Calculated properties

Crystal, Space group, Case, Theory, Result
manganese cobalt germanide Mn₂CoGe, "P4/mmm, No. 123", -, GGA-PBEsol, density of states within about 0.2 eV of the Fermi level 0.835 states/eV per atom; mean Fermi velocity 2.227 10⁵ m/s; spin polarisation near the Fermi level -23.91 %; shear modulus (Hill average) 99.88 GPa; Young's modulus (Hill average) 257.6 GPa; elastic constant C11 279.5 GPa
intermetallic Co₂NiAg₃, "P3m1, No. 156", "+2% equibiaxial strain in (0001), other strain components zero", OFR2, density of states within about 0.2 eV of the Fermi level 0.885 states/eV per atom; spin polarisation near the Fermi level -64.66 %; largest spin moment on one atom 1.893 μB